Simulation summary

| formula | space group | case | functional | d_min(Sb–O), q = +1 [angstrom] | displacement of Sb from the lattice site in charge state +1 [angstrom] | d_min(Sb–O), q = -1 [angstrom] | displacement of Sb from the lattice site in charge state -1 [angstrom] |
|---|---|---|---|---|---|---|---|
| ordered Hf0.5Zr0.5O2 | No. 2 | Sb-on-Zr substitution (SbZr), alloy with ordered site occupancies | DD-RSH-CAM | 1.94 | 0.18 | 2.02 | 0.21 |